compound & space group & functional & formation energy referenced to the Pmc21 phases of WO$_2$Cl$_2$ and MoO$_2$Cl$_2$ [meV atom⁻¹] & maximum phonon frequency at Γ (simulation cell) [cm^-1] \\
\hline
MoWO$_4$Cl$_4$ & Pm & LDA & 1.775 & 994.7 \\